Calculated properties

| formula | space group | system | functional | remark | result |
|---|---|---|---|---|---|
| aluminum (111) surface, bare before adsorption, with 29.0 × 10¹⁴ O atoms/cm² adsorbed | - | in-plane supercell area: 0.83 nm2 | r2SCAN+rVV10 | a rebuilt layer, which a real surface needn't reach | number of cleaved back bonds in the supercell 72 |
| La- and F-doped o-ZrO₂ (Pca2₁), La on 3.12% of cation sites and F on 1.56% of anion sites | - | σ = 0, single SQS configuration, Zr₃₁LaO₆₃F | LDA | - | mean static relative permittivity at constant strain 24.9; ε11^S (static, a = long axis) 21.4; κ along b (static, fixed strain) 27.0; clamped static relative permittivity along the polar axis c 26.2 |
| a-SiO₂ (4.1 OH/nm²) | - | reaction O-[C2H6ClSi]* + MoCl5 → O-MoCl4* + [C2H6ClSi]Cl at a full inhibitor layer of dichlorodimethylsilane (bound by SiMe2Cl2 + H* → SiC2H6Cl* + HCl; 2.8 per nm²), less one molecule per cell,, in-plane cell area 1.45 nm², pressure of the gas 10 Pa | transition-state theory on optB88-vdW//r2SCAN+rVV10 | not checked against measurements; from a constrained structure, not a true saddle; one patch of a glass that a learned potential made; the slab has a lower form; the true top may be higher; with estimated vibrations | log10 of the net turnover frequency in s⁻¹ at 250 °C, neglecting competing reactions -5.5; log10 of the net turnover frequency in s⁻¹ at 400 °C, neglecting competing reactions -4.6; log10 of the net turnover frequency in s⁻¹ at 550 °C, neglecting competing reactions -3.9 |
| 2H-aluminum nitride | - | Zr_Al defect, net charge +1 per defect, number density 1 x 10^20/cm^3, scattering by free charge carriers excluded | r2SCAN + T-matrix and Boltzmann transport | this method missed its lab check on dopants that give free carriers | average mass-only phonon-defect scattering rate at 2 THz 0.81 ns⁻¹; average mass-only phonon-defect scattering rate at 3 THz 6.0 ns⁻¹; average mass-only phonon-defect scattering rate at 4 THz 38 ns⁻¹; average mass-only phonon-defect scattering rate at 6 THz 200 ns⁻¹; average mass-only phonon-defect scattering rate at 8 THz 60 ns⁻¹; average mass-only phonon-defect scattering rate at 12 THz 63 ns⁻¹ |
| gaseous Ti(MeCp)Br3 | - | name: tribromo(methylcyclopentadienyl)titanium | binary-encounter-Bethe (BEB) theory on Hartree-Fock orbitals with an ωB97M-V threshold | not checked against measurements; Hartree-Fock's electronic state may differ from DFT's | maximum total electron-impact ionization cross section 27.1 Å²; electron energy E_max at peak ionization cross section 70 eV |
| Al3Sc | Pm-3m | Ag on Sc's site | r2SCAN | - | point-defect relaxation volume from a 216-site supercell calculation 0.3 Å³; distance from the point-defect atom to the closest aluminum atom 2.87 angstrom; Q_Bader(Ag), defect atom -0.71 e |
| ZrSi (zirconium monosilicide) | Cmcm | Clᵢ defect | PBEsol | not checked against measurements | ΔEf relative to the most stable Cl site (Zr-rich limit set by E_f = 0 for a native defect) 4.73 eV; ΔEf relative to the most stable Cl site (Si-rich limit set by E_f = 0 for a native defect) 1.99 eV; ΔEf relative to the most stable Cl site (midpoint chemical potentials) 2.78 eV |
| isolated system of one neutral phosphorus atom and one neutral bromine atom | - | energetically lowest electronic state obtained | scalar-relativistic r2SCAN | - | HOMO energy at 1.8 Å -5.05 eV; HOMO energy at 2 Å -5.58 eV |
| amorphous InGaO_x (In/Ga = 1/5) | - | O atom (bonded to 1 In and 2 Ga; 2.74 Å from the defect) at interstitial H (charge -1; as H on metal; nearest metals Ga at 1.6 Å, Ga at 2.6 Å, Ga at 3.1 Å, Ga at 3.2 Å and Ga at 3.3 Å) | HSE06 on r2SCAN geometries | such values missed their lab check; a learned potential made the glass; usually not the lowest form at this charge | ¹⁷O quadrupolar coupling constant C_Q 4.65 MHz |
| gas-phase reaction MoCl5(NHtBu) → MoCl5 + NHtBu | - | - | ωB97M-V//PBE0-D3(BJ) | not checked against measurements; unsure, as CCSD(T) disagrees | bond dissociation enthalpy at 298 K 114.2 kJ mol⁻¹; reaction Gibbs free energy at 298 K and 1 bar 56 kJ mol⁻¹; reaction Gibbs free energy at 500 K and 1 bar 15 kJ mol⁻¹; reaction Gibbs free energy at 700 K and 1 bar -27 kJ mol⁻¹ |
| Sn₁₃Ni₄Ca₇ | P4/m | DFT-r2SCAN optimised crystal structure | PBEsol + Boltzmann transport with a constant mean free path | the same calculation in r2SCAN missed its lab check; so anisotropic that a polycrystal's value can lie far from the mean | apparent Hall density at T = 295 K based on the magnitude of the average RH 0.926 ×10²² cm⁻³; μH/λ at 295 K (mean free path λ in nm) 2.56 cm²/Vs |
| amorphous In-Ga oxide (In:Ga = 1:2) | - | Ga atom (bonded to 4 O at 1.81 to 1.93 Å), defect-free, quenched sample 2 | HSE06 on r2SCAN geometries | such values missed their lab check; a learned potential made the glass | C_Q (e²qQ/h) of ⁷¹Ga -23.6 MHz |
| niobium- and nitrogen-doped tetragonal ZrO₂ (space group P42/nmc) with Nb on 12.5% of the cation sites and N on 6.25% of the anion sites | - | σ = 0, single SQS configuration, Zr₂₈Nb₄O₆₀N₄ | r2SCAN+rVV10 | - | cell volume normalised by the number of cation sites 33.64 Å³ |
| gas-phase reaction GaH2(OMe) → GaH + MeOH | - | - | ωB97M(2)//PBE0-D3(BJ) | not checked against measurements | enthalpy of reaction at 298 K 131.9 kJ mol⁻¹ |
| fluorinated α-Al₂O₃(0001) with 10.2 F/nm² | - | top Al atom (originally bonded to 3 F and 3 O) carrying 2 NMe2 (the surface has 2 F fewer), rebuilt surface structure, A_cell = 1.37 nm² | r2SCAN+rVV10 | the starting site has a lower form; the surface has many rebuilt forms, and lower ones may exist | Bader net atomic charge (NAC) of Al 2.56 e; total ligand charge from Bader analysis -1.57 e; Δz(Al), outward positive 0.05 angstrom; shortest Al–surface bond length 1.78 angstrom; number of surface atoms still bonded to the Al atom 4 |
| Cl at the coincidence interface of Cu(001) with TiN(001) | - | most stable interstitial site, one solute atom per 0.83 nm², matched at 13:9 surface cells, rotated by 33.7°, TiN strained by 1.5% and 1.5% | r2SCAN | not checked against measurements; an idealized interface, with no sites tried inside the TiN | energy change on moving the solute from a substitutional site in bulk Cu to the segregation site -1.28 eV |
| B at the Σ5 (310)[001] symmetric tilt grain boundary in fcc Cu | - | one solute atom per 0.81 nm² | RPBE | only its sign in r2SCAN was checked against measurements | ΔW_sep per solute atom (Rice-Wang), solute at the most stable site of either fracture surface, negative for embrittlement 0.57 eV |
| otherwise hydrogen-covered GaN(0001) surface | - | reaction NH3(g) + CH3* → NH2* + CH4(g) (exchange with a surface group; the molecule's H atom bonds to the surface group's C atom, and the rest of the molecule stays on the surface) at a surface In atom next to Ga, H on 3 of every 4 surface atoms, including a neighbouring Ga, 1.05 nm² slab cell | ωB97M-V//r2SCAN+rVV10 | not checked against measurements | forward reaction barrier from the adsorbed state 1.66 eV; TS energy vs. separated reactants -0.27 eV; reverse barrier height with respect to the products in their adsorbed state 0.94 eV |
| rutile modification of TiO₂ | - | epitaxial (001) film, +2% misfit strain, I4̄ phase, ideal rutile frame with a ≤ b | PBEsol | the same calculation in r2SCAN+rVV10 missed its lab check; r2SCAN+rVV10 missed a lab check of how strain shifts anatase's soft mode; undoped rutile TiO2 comes out much too soft | soft-mode frequency (E ∥ a) 109 1/cm; soft-mode frequency along the b axis 109 1/cm; soft-mode frequency ωs in the c direction 111 1/cm; soft-mode fraction of the ionic dielectric constant along a 0.44; soft-mode dielectric strength normalised to the sum over all polar phonons (E ∥ b) 0.44; fractional soft-mode contribution to ε_ion along c 0.40 |
| gas-phase dissociative ionization e⁻ + Rh(hfac)(C2H4)2 → Rh(hfac)(C2H4)⁺ + C2H4 + 2 e⁻ | - | hfac: hexafluoroacetylacetonato | ωB97M-V//ωB97X-D3(BJ) | not checked against measurements | minimum energy thermochemically required for the reaction at 0 K 9.57 eV |
| bare W(110) against amorphous Si₃N₄ having 4.3 NH₂ and 4.3 NH sites per nm² | - | initial uptake of Mo(CO)6 after the inhibitor acetic acid (100 Pa; a full layer wherever it stays), at 10 Pa precursor | transition-state theory on optB88-vdW//r2SCAN+rVV10 (no better than guessing on published processes) | r2SCAN+rVV10 missed its lab check on sticking probabilities; first steps on ideal surfaces, not a film's selectivity; one patch of a glass that a learned potential made; the slab has a lower form; this approach missed its lab check on selectivity; uptake on W(110) may be too low | log10 of the uptake rate ratio of W(110) to Si₃N₄ at 150 °C -4.8; log10 of the uptake rate ratio of W(110) to Si₃N₄ at 250 °C -4.3; log10 of the uptake rate ratio of W(110) to Si₃N₄ at 350 °C -3.9 |
| gas-phase reaction Al(OEt)3 + H2O → Al(OH)(OEt)2 + EtOH | - | - | CCSD(T)//PBE0-D3(BJ) | not checked against measurements; the saddle lies below the separated products; the reactants first form a complex; the barrier from the reactants' complex may be much higher | HTS − ΣH(separated reactants) at 298 K, one step -61.9 kJ mol⁻¹ |
| Ag monomer on monolayer WSe₂ | - | unreacted with the surface | r2SCAN+rVV10 | this method missed its lab check | energy released on adsorbing a free atom from vacuum (positive if exothermic) 0.71 eV |
| clean RuAl(110) | - | surface Al atom (bonded to 6 Ru and 3 Al, and to Ti of the adsorbate; level with the adsorbate-free surface's top heavy atom) beside intact adsorbed Ti(NMe2)4, adsorbed at a surface density of 1.00 × 10¹⁴ per cm² | RPBE ΔSCF on r2SCAN+rVV10 geometries | its lab check passed, but had no case like this | Al 2p3/2 relative binding energy (substrate line set to zero) 0.32 eV |